## amorphous SiO2 with 4.1 OH/nm², reaction O-[C4H12NSi]* + MoCp2H2 → O-MoH(C5H5)2* + [C4H12NSi]H (MoCp2H2 = bis(cyclopentadienyl)dihydridomolybdenum) at a full inhibitor layer of bis(dimethylamino)dimethylsilane (bound by SiMe2(NMe2)2 + H* → SiC4H12N* + C2H7N; 2.1 per nm²), less one molecule per cell,, 1.45 nm² surface unit cell, gas-phase pressure of 10 Pa
transition-state theory on HSE06-D3(BJ)//r2SCAN+rVV10 results
remark: not checked against measurements; an unconfirmed saddle; one patch of a glass that a learned potential made; the reference layer relaxed to a lower form; the slab has a lower form; with estimated vibrations
log10 of the net turnover frequency in s⁻¹ at 150 °C, neglecting competing reactions: -28.6
log10 of the net turnover frequency in s⁻¹ at 250 °C, neglecting competing reactions: -23.2
log10 of the net turnover frequency in s⁻¹ at 350 °C, neglecting competing reactions: -19.5